First-principles data

Q: What does G₀W₀@r²SCAN give for V5ReN3 (Cm) (start: r²SCAN)?
A: The inelastic lifetime τ of 2 eV electrons in the G0W0 approximation is 3.1 fs, the electron inelastic mean free path λ at 2 eV in the G0W0 approximation is 0.6 nm, the τ_h at 2 eV (G₀W₀) is 5.8 fs, the G0W0 hole inelastic mean free path at 2 eV is 0.9 nm and the electron inelastic mean free path λ at 5 eV in the G0W0 approximation is 0.3 nm.

Q: What does r2SCAN meta-GGA give for SrMgZnN2 (P-3m1)?
A: The shear elastic modulus is 82 GPa and the Young's modulus E is 198 GPa.